Calculated properties

Formula & Symmetry & Functional & Calculated energy gap [eV] \\
\hline
Cu$_{2}$CdI$_{4}$ & I222, #23 & DD-r²SCANH with spin-orbit coupling & 3.34 \\